DFT results

PBEsol+D3(BJ) run on AlBN2 (space group P3m1), -3% [11-20] uniaxial strain, lateral dimensions fixed finished: average electron effective mass = 0.48 m_0
GLLB-SC run on PbGeCl4 (space group R-3m) finished: average electron effective mass = 0.58 m_0
mBJ run on lithium magnesium indium oxide (LiMg6InO8) (space group P4/mmm), keeping the LiMg6GaO8 lattice finished: average electron effective mass = 0.53 m_0
DFT (PBE) run on indium gallium aluminum phosphide (InGaAlP3) (space group P3m1) finished: average electron effective mass = 0.13 m_0
r2SCAN+D3(BJ) run on Zn3InScO6 (space group R3m), on the lattice of Zn3InAlO6 finished: average electron effective mass = 0.28 m_0
GLLB-SC run on gallium aluminum nitride (GaAl2N3) (space group P3m1), -2% (0001) biaxial strain finished: average electron effective mass = 0.32 m_0
optB86b-vdW run on lead bismuth niobium oxide (Pb2BiNbO6) (space group Amm2), -2% (010) biaxial strain finished: average electron effective mass = 0.59 m_0
mBJ run on PbSrZrSnO6 (space group P4/mmm) finished: average electron effective mass = 0.49 m_0
r2SCAN meta-GGA run on NaThCuS3 (space group Cmcm) finished: average electron effective mass = 1.14 m_0
optB86b-vdW run on HfZrS4, sheet, on the lattice of HfTiS4 (remark: doubtful) finished: average electron effective mass = 0.36 m_0
DFT (PBEsol) run on ordered MgSn0.5Si0.5N2 (space group I-4), -3% (001) biaxial strain, out-of-plane dimension fixed finished: average electron effective mass = 0.28 m_0
PBE+U run on BaSrPbSnO6 (space group P3m1) finished: average electron effective mass = 0.44 m_0
r2SCAN meta-GGA run on ScYAl2O6 (space group P-3m1) finished: average electron effective mass = 0.44 m_0
DFT (PBE) run on scandium bismuth aluminum oxide (ScBiAl2O6) (space group P-3m1) finished: average electron effective mass = 0.44 m_0
PBE+D3 run on ordered In0.6Ga0.4P0.8As0.2 (space group R3m) finished: average electron effective mass = 0.05 m_0
PBE+D3 run on CaCO3 (space group Pnma), +2.4% biaxial strain in the (001) plane, other dimensions held finished: average electron effective mass = 1.40 m_0